Calculated properties

Task: estimate the DD-r2SCAN result for Fe on Ga's site next to interstitial H in wurtzite GaN (P63mc) (net spin 5 μB at charge +1 and 4 μB at charge 0, in a metastable form at charge 0) (remark: a lower electronic state was found; from an extrapolated curve; such barriers missed their lab check, and real ones can be far lower).
Answer: classical barrier to electron trapping by the defect in charge state +1, from configuration-coordinate curves 0.24 eV

Q: What does rev-vdW-DF2 give for the band of the antisymmetric C-H stretch of CH3 bonded to Ir (2 modes per cell) at the reacting site before the step Me* → CH2* + H* (earlier: Me is adsorbed alone) on clean Ir(111) surface (1.0 nm² cell) (remark: such values missed their lab check in r2SCAN+rVV10)?
A: The intensity-weighted band center in the harmonic approximation is 3028 cm-1.

Q: What does r2SCAN on HSE06 geometries give for Hf on Al's site next to a vacancy of Al in wurtzite AlN (P63mc) (charge 0, spin 1, about Cs symmetry, nucleus: Hf with 5 N at 1.95 to 2.60 Å, part of the defect, 4.3 Å from the atom with the most spin) (remark: the isotropic part lacks core polarization)?
A: The A_iso(¹⁷⁷Hf) is -1.23 MHz and the ¹⁷⁷Hf dipolar HFC A_dip (A∥ = A_iso + 2A_dip) is 0.38 MHz.

Q: What does RPBE on rescaled r2SCAN geometries give for a freestanding (100) thin film (t = 0.8 nm) of CuAl2 (No. 140) (8 atomic layers, both faces Al-terminated and cut 1.09 Å above the next Al layer, with 3.5 Cl atoms/nm² adsorbed in an ordered layer on the top face, 300 K, current along [001]) (remark: not checked against measurements)?
A: The conductance per unit width in the ballistic limit (Fermi energy shifted by -0.2 eV) is 7.95 G₀/nm, the conductance per unit width in the ballistic limit (Fermi energy shifted by -0.1 eV) is 7.97 G₀/nm, the conductance per unit width in the ballistic limit (Fermi energy shifted by +0.1 eV) is 7.63 G₀/nm and the conductance per unit width in the ballistic limit (Fermi energy shifted by +0.2 eV) is 7.34 G₀/nm.